Computed values

With r²SCAN+rVV10, we obtain for the alpha-Cr(111) surface (4.9 Å thin film) a surface energy of 4.14 J/m2. Experiment gives Cr (Im-3m) a mean surface energy of 2.3 J/m² (at the melting point). With PET-OMat-S (machine-learned potential), we obtain for the InGaPSb(11-20) surface [R3m] (4.2 Å thin film) a surface energy of 0.39 J/m2.